DFT results

When tetragonal Hf3 Sb1 (I$\bar{4}$, tetragonal) (crystal structure from r2SCAN) is calculated with PBEsol, the average Fermi velocity is 1.74 ×10⁵ m/s.